Calculated properties

r2SCAN+rVV10 run on CsNaSn2Br6 (R3, rhombohedral) finished: electron band mass = 0.63 m₀
r2SCAN run on Y2Mg3Au2 (C2/m, monoclinic) finished: unscreened intraband plasma energy = 4.03 eV, smallest eigenvalue of the unscreened plasma frequency tensor = 2.39 eV, lowest plasmon frequency = 11.98 eV, plasmonic figure of merit −ε′/ε″ at 633 nm = 0.63, solar absorptance αs (opaque) = 35 %, visible light transmittance of a 10 nm film = 33 %
r2SCAN run on FeRh4Zn2Ga (P4/mmm, tetragonal) finished: V/N = 13.3 Å3/atom
r2SCAN run on TlF3 (Pnma) finished: bulk-to-shear modulus ratio = 2.12, longitudinal elastic wave velocity (vl) = 3.72 km s⁻¹, shear sound velocity = 2.00 km s⁻¹, Debye-averaged speed of sound = 2.23 km s⁻¹, Debye temperature = 286 K, minimum phonon thermal conductivity = 0.80 W m-1 K-1